Simulation summary

Task: estimate the HSE06 result for silver tin ruthenium selenide (Ag32Sn7RuSe32) (space group Cm, no. 8).
Answer: calculated energy band gap 0.88 eV